Ca3AlGa2Si2NbO14 (C2, No. 5) (+1% uniaxial strain along [100]) was studied in PET-MAD-S 1.6 (machine-learned potential), where its volume equals 12.2 Å3/atom. Within DFT-HSE06, Ag5SnSb (P4/mmm) is found to have a formation energy per atom of 0.04 eV per atom. CrZnSn2O6 (R3, No. 146) was studied in DFT (LDA), where its density of states within about 0.2 eV of the Fermi energy equals 0.252 states/eV per atom, its spin polarization ratio near the Fermi energy equals 19.09 % and its highest spin moment of any atom equals 3.159 μ_B. Within DFT-HSE06, Ca4N2ClI (P-6m2, No. 187) (-1% uniaxial strain along [11-20]) is found to have a volume of 20.8 Å3/atom. TaNbRu3 (Cmcm) was studied in DFT-HSE06 (remark: without LO-TO splitting), where its maximum zone-center phonon frequency (no LO-TO splitting) equals 292 cm⁻¹. Y2Fe4Si3Ge (Amm2, No. 38) was studied in GAM, where its formation energy per atom equals -0.32 eV per atom. MgHgS2 (P3m1, No. 156) was studied in DFT-PBEsol, where its ΘD (elastic) equals 210.0 K. Within PET-OMat-S (machine-learned potential), Cu3NiAl8 (Pm-3m, No. 221) is found to have a longitudinal wave velocity of the polycrystalline aggregate of 5.988 km s⁻¹, a vt (polycrystal) of 3.118 km s⁻¹ and a ΘD (elastic) of 413.6 K. BaMnSb (P4/nmm, No. 129) was studied in HSEsol (remark: not the ground state), where its lowest zone-center optical phonon frequency (negative if imaginary) equals 62.21 cm⁻¹. Within DFT (LDA), ZnSb2 (Pna2_1, No. 33) is found to have a formation energy per atom of 0.01 eV per atom. CaMg5Se6 (C2/m, No. 12) (at 2 GPa) was studied in DFT-HSE06, where its computed Eg^dir equals 3.505 eV. BaMn2Bi2 (I4/mmm, No. 139) (at 1 GPa) was studied in MACE-MPA-0 (machine-learned potential) (remark: without LO-TO splitting), where its maximum zone-center phonon frequency (no LO-TO splitting) equals 161 cm⁻¹.